Computed values

Ni2RhIr2 (C2/m, no. 12)
functional: r2SCAN meta-GGA
ratio of the second-greatest to the greatest of the three principal plasma energies: 0.96
share of sunlight that a flat surface absorbs: 23 %
transmittance of daylight through a film 10 nm thick: 10 %
plasmonic quality −ε1/ε2 at 633 nm: 0.68
reflectance at 633 nm: 76 %
contrast of the reflectance between polarisations at 633 nm: 0 points

Li16Cu5Al11 (F-43m)
functional: r2SCAN meta-GGA
ratio of the second-greatest to the greatest of the three principal plasma energies: 1
share of sunlight that a flat surface absorbs: 35 %
transmittance of daylight through a film 10 nm thick: 43 %
plasmonic quality −ε1/ε2 at 633 nm: 0.44
reflectance at 633 nm: 47 %
contrast of the reflectance between polarisations at 633 nm: 0 points

Na4SrPd (Cmcm, no. 63)
functional: r2SCAN meta-GGA
ratio of the second-greatest to the greatest of the three principal plasma energies: 0.83
share of sunlight that a flat surface absorbs: 22 %
transmittance of daylight through a film 10 nm thick: 69 %
plasmonic quality −ε1/ε2 at 633 nm: 2.28
reflectance at 633 nm: 77 %
contrast of the reflectance between polarisations at 633 nm: 17 points

PdAu3S8 (P2/m, no. 10)
functional: r2SCAN meta-GGA
ratio of the second-greatest to the greatest of the three principal plasma energies: 0.85
share of sunlight that a flat surface absorbs: 51 %
plasmonic quality −ε1/ε2 at 1064 nm: 1.40
reflectance at 1064 nm: 77 %
contrast of the reflectance between polarisations at 1064 nm: 19 points

TiWN2 (P4/mmm)
functional: r2SCAN meta-GGA
ratio of the second-greatest to the greatest of the three principal plasma energies: 1
share of sunlight that a flat surface absorbs: 13 %
transmittance of daylight through a film 10 nm thick: 35 %
plasmonic quality −ε1/ε2 at 633 nm: 3.38
reflectance at 633 nm: 90 %
contrast of the reflectance between polarisations at 633 nm: 2 points

Ho2Mg3Ga6Al9 (R-3m, no. 166)
functional: r2SCAN meta-GGA
ratio of the second-greatest to the greatest of the three principal plasma energies: 1
share of sunlight that a flat surface absorbs: 21 %
transmittance of daylight through a film 10 nm thick: 10 %
plasmonic quality −ε1/ε2 at 532 nm: 1.00
reflectance at 532 nm: 78 %
contrast of the reflectance between polarisations at 532 nm: 2 points

ScTaNb4S18 (Pm, no. 6)
functional: r2SCAN meta-GGA
ratio of the second-greatest to the greatest of the three principal plasma energies: 0.17
share of sunlight that a flat surface absorbs: 65 %
transmittance of daylight through a film 10 nm thick: 56 %
plasmonic quality −ε1/ε2 at 633 nm: 0.00
reflectance at 633 nm: 33 %
contrast of the reflectance between polarisations at 633 nm: 19 points

Nb2N3 (Pnma, no. 62)
functional: r2SCAN meta-GGA
ratio of the second-greatest to the greatest of the three principal plasma energies: 0.66
share of sunlight that a flat surface absorbs: 61 %
transmittance of daylight through a film 10 nm thick: 35 %
plasmonic quality −ε1/ε2 at 532 nm: 0.00
reflectance at 532 nm: 39 %
contrast of the reflectance between polarisations at 532 nm: 6 points

LiGe (I41/amd, no. 141)
functional: r2SCAN meta-GGA
ratio of the second-greatest to the greatest of the three principal plasma energies: 1
share of sunlight that a flat surface absorbs: 30 %
transmittance of daylight through a film 10 nm thick: 17 %
plasmonic quality −ε1/ε2 at 633 nm: 0.35
reflectance at 633 nm: 67 %
contrast of the reflectance between polarisations at 633 nm: 10 points

Mg5Cd2Ga (I4/mcm, no. 140)
functional: r2SCAN meta-GGA
ratio of the second-greatest to the greatest of the three principal plasma energies: 0.83
share of sunlight that a flat surface absorbs: 13 %
transmittance of daylight through a film 10 nm thick: 20 %
plasmonic quality −ε1/ε2 at 532 nm: 2.36
reflectance at 532 nm: 86 %
contrast of the reflectance between polarisations at 532 nm: 6 points

Ni2Ga3Ge (Pnma, no. 62)
functional: r2SCAN meta-GGA
ratio of the second-greatest to the greatest of the three principal plasma energies: 0.94
share of sunlight that a flat surface absorbs: 30 %
transmittance of daylight through a film 10 nm thick: 33 %
plasmonic quality −ε1/ε2 at 800 nm: 1.91
reflectance at 800 nm: 81 %
contrast of the reflectance between polarisations at 800 nm: 0 points

tetragonal tantalum (P42/mnm, no. 136)
functional: r2SCAN meta-GGA
ratio of the second-greatest to the greatest of the three principal plasma energies: 0.86
share of sunlight that a flat surface absorbs: 36 %
transmittance of daylight through a film 200 nm thick: 0.00 %
plasmonic quality −ε1/ε2 at 555 nm: 0.12
reflectance at 555 nm: 60 %
contrast of the reflectance between polarisations at 555 nm: 2 points

Th2As3S (Pmma, no. 51)
functional: r2SCAN+rVV10
ratio of the second-greatest to the greatest of the three principal plasma energies: 0.82
share of sunlight that a flat surface absorbs: 51 %
transmittance of daylight through a film 10 nm thick: 44 %
plasmonic quality −ε1/ε2 at 633 nm: 0.00
reflectance at 633 nm: 35 %
contrast of the reflectance between polarisations at 633 nm: 8 points

Ta2Ni3Si (P63/mmc)
functional: r2SCAN meta-GGA
ratio of the second-greatest to the greatest of the three principal plasma energies: 0.64
share of sunlight that a flat surface absorbs: 41 %
transmittance of daylight through a film 10 nm thick: 22 %
plasmonic quality −ε1/ε2 at 633 nm: 0.02
reflectance at 633 nm: 55 %
contrast of the reflectance between polarisations at 633 nm: 12 points

Ho3Zr2Al4 (P63/mcm, no. 193)
functional: r2SCAN meta-GGA
ratio of the second-greatest to the greatest of the three principal plasma energies: 0.64
share of sunlight that a flat surface absorbs: 42 %
transmittance of daylight through a film 10 nm thick: 31 %
plasmonic quality −ε1/ε2 at 633 nm: 0.24
reflectance at 633 nm: 57 %
contrast of the reflectance between polarisations at 633 nm: 0 points

La4Ge3 (I-43d, no. 220)
functional: r2SCAN meta-GGA
remark: only rough, in a semimetal
ratio of the second-greatest to the greatest of the three principal plasma energies: 1